Computed values

Formula	Space group	System	Functional	Remark	Result
anatase TiO2	I41/amd	Al on Ti's site, charge +1, spin 1, about Cs symmetry, nucleus: O with 1 Al at 1.98 Å and 2 Ti at 2.10 to 2.28 Å, with the most spin, mean of 2 alike	HSE06 hybrid DFT	a lower, rearranged state exists	isotropic hyperfine interaction with the oxygen-17 nucleus -24.8 MHz; anisotropic ¹⁷O hyperfine coupling constant b (A∥ = a + 2b) -64.7 MHz; CQ(¹⁷O) -14.1 MHz; nuclear quadrupole coupling asymmetry η 0.22; spin density integrated over the atom's Voronoi cell 0.878 electrons; s-orbital spin population in the atom's PAW sphere 0.013 electrons
α-quartz SiO2	P3221	Mg on Si's site next to a vacancy of O, charge +1, spin 1/2, about C1 symmetry, nucleus: O with 1 Si at 1.57 Å and 1 Mg at 1.80 Å, 2.82 Å from the atom with the most spin	DD-PBE0 on HSE06 geometries	HSE06, which gave the structure, may spread the hole too far	isotropic hyperfine interaction with the oxygen-17 nucleus -8.92 MHz; anisotropic ¹⁷O hyperfine coupling constant b (A∥ = a + 2b) -3.45 MHz; CQ(¹⁷O) -2.65 MHz; spin density integrated over the atom's Voronoi cell 0.018 electrons
monoclinic HfO2	P21/c	Au on Hf's site, charge 0, spin 1/2, about C1 symmetry, nucleus: O with 3 Hf at 2.07 to 2.15 Å, 2.7 Å from the atom with the most spin	r2SCAN on HSE06 geometries	this charge is never the stable one; in a test radical the isotropic part was over 25% off the all-electron value	isotropic hyperfine interaction with the oxygen-17 nucleus -3.58 MHz; anisotropic ¹⁷O hyperfine coupling constant b (A∥ = a + 2b) -4.42 MHz
HfZrO4	Pc	Si on Hf's site, polar orthorhombic phase, Hf and Zr in alternate (001) planes, charge -1, spin 1/2, about C1 symmetry, nucleus: O with 1 Si at 1.70 Å, 1 Hf at 2.11 Å and 1 Zr at 2.26 Å, 1.7 Å from the atom with the most spin	DD-PBE0 on HSE06 geometries	-	isotropic hyperfine interaction with the oxygen-17 nucleus -51.8 MHz; anisotropic ¹⁷O hyperfine coupling constant b (A∥ = a + 2b) -7.68 MHz; CQ(¹⁷O) 3.17 MHz; spin density integrated over the atom's Voronoi cell 0.049 electrons
wurtzite ZnO	P63mc	Au on Zn's site, charge +2, spin 1/2, about Cs symmetry, nucleus: O with 1 Au at 2.03 Å and 3 Zn at 2.04 to 2.10 Å, 3.13 Å from the atom with the most spin	DD-PBE0 on HSE06 geometries	-	isotropic hyperfine interaction with the oxygen-17 nucleus -2.27 MHz; anisotropic ¹⁷O hyperfine coupling constant b (A∥ = a + 2b) -3.47 MHz; CQ(¹⁷O) -7.43 MHz; spin density integrated over the atom's Voronoi cell 0.011 electrons
HfSiO4	I41/amd	H_{i} defect, charge 0, spin 1/2, about C2 symmetry, nucleus: O with 1 Si at 1.64 Å and 2 Hf at 2.14 to 2.21 Å, 2.04 Å from the atom with the most spin, mean of 2 alike	HSE06 hybrid DFT	this charge is never the stable one	isotropic hyperfine interaction with the oxygen-17 nucleus -41.7 MHz; anisotropic ¹⁷O hyperfine coupling constant b (A∥ = a + 2b) -10.8 MHz; spin density integrated over the atom's Voronoi cell 0.061 electrons; s-orbital spin population in the atom's PAW sphere 0.005 electrons; integrated p spin density inside the atomic PAW sphere 0.049 electrons
theta-Al2O3	C2/m	vacancy of Al next to a vacancy of O, charge -2, spin 1/2, on the Al site with 4 O at a mean 1.77 Å and the O site with 3 Al at a mean 1.83 Å, about Cs symmetry, nucleus: O with 4 Al at 1.80 to 2.06 Å, 1.93 Å from the atom with the most spin, mean of 2 alike	PBEsol on HSE06 geometries	-	isotropic hyperfine interaction with the oxygen-17 nucleus -37.7 MHz; anisotropic ¹⁷O hyperfine coupling constant b (A∥ = a + 2b) -3.96 MHz; CQ(¹⁷O) -0.82 MHz; spin density integrated over the atom's Voronoi cell 0.042 electrons
InGaZnO4	P2/m	N_{i} defect, Ga and Zn ordered in rows, charge +1, spin 1, about Cs symmetry, nucleus: O with 1 Zn at 2.00 Å and 3 In at 2.14 to 2.17 Å, 2.84 Å from the atom with the most spin, mean of 2 alike	PBEsol on HSE06 geometries	this charge is never the stable one	isotropic hyperfine interaction with the oxygen-17 nucleus -3.44 MHz; anisotropic ¹⁷O hyperfine coupling constant b (A∥ = a + 2b) -2.46 MHz; CQ(¹⁷O) 0.85 MHz; spin density integrated over the atom's Voronoi cell 0.035 electrons
hexagonal La2O3	P-3m1	interstitial O, charge -1, spin 1/2, about C2h symmetry, nucleus: O with 4 La at 2.35 to 2.41 Å and 1 O at 2.47 Å, 2.47 Å from the atom with the most spin, mean of 2 alike	r2SCAN on HSE06 geometries	this charge is never the stable one; in a test radical the isotropic part was over 25% off the all-electron value	isotropic hyperfine interaction with the oxygen-17 nucleus -26.3 MHz; anisotropic ¹⁷O hyperfine coupling constant b (A∥ = a + 2b) -20.5 MHz
4H-SiC	P63mc	P_{Si}-O_{i} complex, 4H polytype, charge 0, spin 1/2, on the hexagonal site of Si, about Cs symmetry, nucleus: O with 1 C at 1.41 Å and 1 P at 1.59 Å, part of the defect, 1.59 Å from the atom with the most spin	r2SCAN on HSE06 geometries	this charge is never the stable one; in a test radical the isotropic part was over 25% off the all-electron value	isotropic hyperfine interaction with the oxygen-17 nucleus -64.9 MHz; anisotropic ¹⁷O hyperfine coupling constant b (A∥ = a + 2b) -1.39 MHz
monoclinic Ga2O3	-	Mg_{Ga} defect, charge 0, spin 1/2, on the Ga site with 6 O at a mean 2.00 Å, about C1 symmetry, nucleus: O with 2 Ga at 1.92 to 2.09 Å and 1 Mg at 2.15 Å, with the most spin	PBEsol on HSE06 geometries	-	isotropic hyperfine interaction with the oxygen-17 nucleus -21.2 MHz; anisotropic ¹⁷O hyperfine coupling constant b (A∥ = a + 2b) -75.8 MHz; CQ(¹⁷O) -6.15 MHz; spin density integrated over the atom's Voronoi cell 0.521 electrons
bixbyite In2O3	-	N_{O}-Si_{In} complex, charge +3, spin 1/2, on the In site with 6 O at a mean 2.19 Å, about C1 symmetry, nucleus: O with 1 N at 1.36 Å and 2 In at 2.31 to 2.35 Å, 1.36 Å from the atom with the most spin	PBEsol on HSE06 geometries	-	isotropic hyperfine interaction with the oxygen-17 nucleus -10.9 MHz; anisotropic ¹⁷O hyperfine coupling constant b (A∥ = a + 2b) -35.6 MHz; CQ(¹⁷O) -10.5 MHz; spin density integrated over the atom's Voronoi cell 0.214 electrons
sinoite (Si2N2O)	-	B_{Si}-V_{O} complex, charge 0, spin 1/2, about C1 symmetry, nucleus: O with 2 Si at 1.62 Å, 3.78 Å from the atom with the most spin	r2SCAN on HSE06 geometries	in a test radical the isotropic part was over 25% off the all-electron value	isotropic hyperfine interaction with the oxygen-17 nucleus -5.95 MHz; anisotropic ¹⁷O hyperfine coupling constant b (A∥ = a + 2b) -0.50 MHz
α-quartz GeO2	-	V_{O}-V_{O} complex, charge -1, spin 1/2, about C2 symmetry, nucleus: O with 2 Ge at 1.72 to 1.80 Å, 3.78 Å from the atom with the most spin, mean of 2 alike	PBEsol on HSE06 geometries	-	isotropic hyperfine interaction with the oxygen-17 nucleus -47.1 MHz; anisotropic ¹⁷O hyperfine coupling constant b (A∥ = a + 2b) -5.90 MHz; CQ(¹⁷O) -7.14 MHz; spin density integrated over the atom's Voronoi cell 0.042 electrons
monoclinic ZrO2	P21/c	C_{O} defect, charge +2, spin 1, on the O site with 3 Zr at a mean 2.09 Å, about C1 symmetry, nucleus: O with 3 Zr at 2.04 to 2.14 Å, 2.71 Å from the atom with the most spin	HSE06 hybrid DFT	this charge is never the stable one; the ground state is unsure	isotropic hyperfine interaction with the oxygen-17 nucleus -8.89 MHz; anisotropic ¹⁷O hyperfine coupling constant b (A∥ = a + 2b) -3.95 MHz; CQ(¹⁷O) -0.68 MHz; nuclear quadrupole coupling asymmetry η 0.59; spin density integrated over the atom's Voronoi cell 0.051 electrons; s-orbital spin population in the atom's PAW sphere 0.002 electrons
2H-AlN	-	O_{N}-V_{N} complex, charge +1, spin 1/2, about Cs symmetry, nucleus: O with 4 Al at 1.90 to 1.99 Å, part of the defect, 1.99 Å from the atom with the most spin	r2SCAN on HSE06 geometries	in a test radical the isotropic part was over 25% off the all-electron value	isotropic hyperfine interaction with the oxygen-17 nucleus -107 MHz; anisotropic ¹⁷O hyperfine coupling constant b (A∥ = a + 2b) -7.92 MHz